DFT results

[r2SCAN-D4//ωB97X-D3(BJ)] gas-phase dissociation Ru(acac)2(CO) → Ru(acac)2 + CO, acac: acetylacetonato (remark: not checked against measurements): bond dissociation energy at 0 K = 2.03 eV
[rev-vdW-DF2 on r2SCAN+rVV10 geometries] a-Na₂Si₂O₅, reaction Si-O + H2O → Si-OH + H-O of one molecule with one Si-O bond, at one 1.57 Å bond chosen for a low-energy saddle point, where the Si under attack has 4 O neighbours and the leaving O has 1 Si and 3 Na, its other bonds lying at 92°, 100° and 147° to this one (remark: barely checked against measurements; a learned potential made the glass; other bonds change too; probably about 0.2 eV too low, to judge by coupled cluster on molecules; the search is unsure in glasses with a metal; the attacked bond doesn't fully break): transition-state energy (relative to the free gas and the empty glass) = 0.13 eV
[PBE0-D3(BJ)//ωB97X-D3(BJ)] dissociative electron ionisation of an isolated PtO₃ molecule giving neutral PtO₂, O⁺ and 2 outgoing electrons (remark: not checked against measurements): thermochemical threshold energy at 0 K = 16.49 eV
[DD-r2SCAN] monoclinic ZrO2 (P21/c), Ru on Zr's site, net spin 0 μB at charge -2 and 1 μB at charge -3 (remark: one charge is never the lowest (negative U)): mass-weighted displacement ΔQ between the charge states (-2/-3) = 10.51 amu^½ Å, largest displacement of an atom between the charge states (-2/-3) = 0.98 Å
[CCSD(T)//ωB97X-D3(BJ)] the gas-phase dissociative ionization e⁻ + AlMe(iPr) → Al(iPr) + CH3⁺ + 2 e⁻ (remark: not checked against measurements): thermochemical threshold energy at 0 K = 11.66 eV
[scalar-relativistic r2SCAN] Ne + Hg system (two neutral atoms in free space), in the lowest electronic state located: energy of the next electron configuration found above the lowest (0.25 Å apart) = 0.40 eV, energy of the next electron configuration found above the lowest (0.3 Å apart) = 0.75 eV, energy of the next electron configuration found above the lowest (0.35 Å apart) = 0.96 eV, energy of the next electron configuration found above the lowest (0.4 Å apart) = 0.56 eV, energy of the next electron configuration found above the lowest (0.5 Å apart) = 0.91 eV, energy of the next electron configuration found above the lowest (1 Å apart) = 0.54 eV
[DFT (LDA)] polar Pca2₁ phase of ZrO₂ with 18.8 cat.% Sn, zero external stress, single Zr₂₆Sn₆O₆₄ SQS cell, concerted ferroelectric switching via tetragonal geometry (remark: the same calculation in r2SCAN+rVV10 missed its lab check; real films switch at far lower fields): intrinsic coercive field from the path's steepest slope (forward) = 9.6 MV/cm, intrinsic coercive field from the path's steepest slope (backward) = 8.8 MV/cm
[r2SCAN+rVV10] RuCpEt(CO)2 adsorbed on bare θ-TaN(0001), ending in Ta, coverage 1.12 per nm², reacted: split into RuC7H5O2 (on Ta) and C2H5 (on Ta), 1 Ru-C bond opened (remark: this method missed its lab check; the surface is metastable, as it has a lower form; other products may be lower): reactive adsorption energy from the gas (negative if exothermic) = -8.54 eV
[RPBE//rev-vdW-DF2] the reaction Ru(Me-amd)(CO)* → Ru(CO)* + Me-amd* on Ru(0001), Me-amd: N,N'-dimethylacetamidinate (remark: this method puts whole depositions too far uphill): reaction energy (each species adsorbed separately) = 0.23 eV
[LC-ωPBE-D3(BJ)/SMD//B3LYP-D4] H₂O + SnH₃(GeH₃) reaction yielding GeH₃(OH) + SnH₄ in water, undissociated solutes at 1 mol L⁻¹ in pure water, no explicit solvent molecules (remark: checked against only a few measurements): Gibbs energy of reaction at 25 °C = 19.4 kJ/mol
[rev-vdW-DF2] adlayer of CH₃ on the Si-terminated (111) surface of NiSi₂, periodic surface cell of 1.15 square nanometres (remark: not checked against measurements; the surface itself rearranges): mean adsorption energy per adsorbate (negative if bound) (8.7 per nm²) = -2.32 eV, mean adsorption energy per adsorbate (negative if bound) (9.5 per nm²) = -2.15 eV
[DFT-r2SCAN] CuAu-I ordered InGaAs2 (P-4m2), As on In's site, net spin 0 μB at charge +2 and 1 μB at charge +1 (remark: such barriers missed their lab check, and real ones can be far lower): classical capture barrier from the configuration-coordinate curves (electron capture at charge +2) = 0.00 eV, Marcus capture barrier (electron capture at charge +2) = 0.00 eV, classical capture barrier from the configuration-coordinate curves (hole capture at charge +1) = 0.00 eV, Marcus capture barrier (hole capture at charge +1) = 0.00 eV